Computed values

Crystal, Symmetry, Case, lab value, Method, Remark, Result
orthorhombic ordered BaSn0.5Ge0.5, "Amm2, orthorhombic", -, -, r²SCAN, -, density of states within about 0.2 eV of the Fermi level 0.303 states/eV per atom; mean Fermi velocity 3.129 10⁵ m/s
AuCu I, -, "Be at the Cu position (BeCu), 1/16 substitution", -, HSE12s, -, density of states within about 0.4 eV of the Fermi level 0.238 states/eV per atom
trigonal AcMgO6Re, "P312, trigonal", -, -, HSE, -, calculated smallest direct gap 3.195 eV; hole mass (harmonic mean over directions) 2.083 m_e
PbCd2Hg2Se5, P1, "neutral Hg vacancy (site 2 of 2), 30-atom cell, from the pure elements", -, DFT-LDA, doubtful: it includes the strain energy of another functional's geometry, defect formation energy 1.95 eV
hexagonal AgIn (10-10) surface, "P6/mmm, hexagonal", film thickness 18.1 Å, -, HSE, doubtful: it includes the strain energy of another functional's geometry, surface energy 0.50 J/m2
orthorhombic strontium zirconate, "Pmc2_1, orthorhombic", -, SrZrO3 (Pnma): formation enthalpy = -1778.2 kJ/mol (298 K), r²SCAN, -, energy of formation -3.63 eV/atom
tetragonal Ir3Ru, "I4/mmm, tetragonal", -, -, AM05, -, density of states within about 0.4 eV of the Fermi level 0.907 states/eV per atom
monoclinic Al6Ga10PS2Se13, "Pm, monoclinic", near pair, -, r2SCAN+D4, doubtful, interaction energy of the pair (negative for attraction) -0.159 eV
Mg3ScNi4, P4/mmm, "(110) surface, 10.9 Å film", -, MACE-MPA-0 (machine-learned potential), -, surface energy 1.18 J/m2
anti-PbCl2-type rubidium telluride (010) surface, -, film thickness 11.0 Å, -, HSE, -, mean distance to the nearest neighbour 3.534 Å; distance between the film's outermost nuclei 9.186 Å; shortest distance between two atoms 3.486 Å
Li10Ga2SeS7, P-1, middle pair, -, r2SCAN+SOC, doubtful: it includes the strain energy of another functional's geometry, interaction energy of the pair (negative for attraction) -0.009 eV
tetragonal LaN2Rh2Sr, "P-4m2, tetragonal", "O at the N position (ON), 1/8 substitution", -, mBEEF, doubtful: it includes the strain energy of another functional's geometry, substitution energy -2.20 eV
hexagonal Sc3Zr, "P-6m2, hexagonal", "Na at the Zr position (NaZr), 1/9 substitution", -, GGA-PBEsol, -, substitution energy 1.38 eV
tetragonal AgAlLaY (110) surface, "P4mm, tetragonal", film thickness 10.1 Å, -, HSE, -, density of states within about 0.2 eV of the Fermi level 0.618 states/eV per atom
B11 AgTi, -, "Sn at the Ag position (SnAg), 1/16 substitution", -, GGA-PBEsol, -, substitution energy -0.31 eV
monoclinic HfSe2Te4Zr2, "Cm, monoclinic", -, -, rVV10, -, lowest optical phonon at the zone centre (negative if imaginary) 49.60 cm⁻¹
tetragonal AgIn5S4Se4, "P-42m, tetragonal", "N at the Se position (NSe), 1/8 substitution", -, HSE, -, calculated widest gap near the Fermi level 1.062 eV; calculated gap between filled and empty levels 1.062 eV; net spin moment of the cell 1 μB; largest spin moment on one atom 0.749 μB
tetragonal Au12InPd3, "P4/mmm, tetragonal", "Zn at the Pd position (ZnPd) (site 1 of 2), 1/6 substitution", -, vdW-DF3-opt1, -, density of states within about 0.4 eV of the Fermi level 0.342 states/eV per atom
cubic CrFeSiV (110) surface, "F-43m, cubic", film thickness 6.0 Å, -, r²SCAN, doubtful, density of states within about 0.2 eV of the Fermi level 0.421 states/eV per atom; spin polarisation near the Fermi level -15.29 %; largest spin moment on one atom 3.303 μB
rhombohedral Cu5NiPt2 (11-20) surface, "R3m, rhombohedral", film thickness 6.6 Å, -, optB88-vdW, -, net moment 0.09 μB/atom
SrCO3, Ama2, -, -, r2SCAN+D4, -, mean electron mass 1.31 m_e
trigonal ordered Mg0.25Zn0.75S0.5Se0.5, "P3m1, trigonal", "neutral S vacancy (VS) (site 2 of 4), vs. pure elements, 64 atoms/cell", -, r²SCAN, -, defect formation energy 4.07 eV
rhombohedral GeSi11, "R3, rhombohedral", "N at the Ge position (NGe), 1/4 substitution", -, HSE12, "doubtful: the k-mesh, or the interpolation on it, may be too coarse", calculated widest gap near the Fermi level 0.371 eV; calculated gap between filled and empty levels 0.371 eV; net spin moment of the cell 1 μB; largest spin moment on one atom 0.064 μB
hexagonal FeGaIr (10-10) surface, "P-62m, hexagonal", film thickness 16.4 Å, -, GGA-PBEsol, -, work function 4.95 eV